Computed values

1. unpassivated silicon (100) in the p(2×2) tilted-dimer structure, surface Si atom (bonded to 3 Si, and to O of the adsorbate; 0.4 Å below the adsorbate-free surface's top heavy atom) beside reacted CF3COOH (split into C2F3O2 (on Si) and H (on Si)), adsorbed at an areal density of 0.85/nm²: r2SCAN ΔSCF on r2SCAN+rVV10 geometries (remark: other products may be lower) BE(Si 2p3/2) relative to E_vac of the surface prior to adsorption (single-line experimental calibration) 104.85 eV, ΔBE(Si 2p3/2) vs. the substrate peak 0.60 eV, initial-state Si 2p3/2 chemical shift referenced to the substrate signal 0.44 eV, core-hole screening contribution to the Si 2p3/2 BE shift relative to the substrate signal 0.16 eV